Computed values

| Formula | Space group | System | Method | Result |
|---|---|---|---|---|
| molybdenum ruthenium rhodium silicide Mo$_2$Ru$_3$RhSi$_2$ | I4mm | - | MS-PBEl | formation energy -0.43 eV per atom |
| HfGe3O8 | P2/m | on the lattice of HfTi3O8 | r2SCAN+D3(BJ) | computed direct band gap 1.629 eV |